First-principles data

## TlSe (thallium monoselenide) (space group P6_3/mmc, no. 194), -0.5% biaxial strain parallel to (0001)
PBEsol results
density of states within about 0.2 eV of the Fermi energy: 0.507 states/eV per atom
mean Fermi velocity ⟨vF⟩: 5.647 10⁵ m/s

## Sn5Ge7 (space group P3, no. 143)
PBEsol results
density of states within about 0.4 eV of the Fermi energy: 0.133 states/eV per atom

## SiO2 (silica) (space group Ama2, no. 40), biaxially strained by +2% in the (100) plane, cell otherwise fixed
Vashishta (force field) results
strain-induced change in total energy: 2.323 meV per atom
mean biaxial stress (tension positive): 1.213 GPa

## ordered W0.25Mo0.75S2 (space group Pmm2, no. 25), biaxially strained by +2.4% in the (001) plane, cell otherwise fixed
PET-OMat-S+D3(BJ) (machine-learned potential) results
strain-induced change in total energy: 8.699 meV per atom
mean biaxial stress (tension positive): 3.084 GPa

## Li2PdGa (space group F-43m, no. 216)
PBEsol results
lowest zone-centre optic mode frequency (negative when imaginary): 159.3 cm^-1

## ordered AlTe0.5Se0.5 (space group Cm, no. 8)
HSE06@PBE results
calculated smallest direct gap: 1.681 eV

## Tl5Ga3 (space group C2/m)
PBEsol results
average distance from the Tl site to its 12 nearest neighbors: 3.279 angstrom

## MgCuAl2 (space group Cmcm)
PBE results
density of states within about 0.2 eV of the Fermi energy: 0.275 states/eV per atom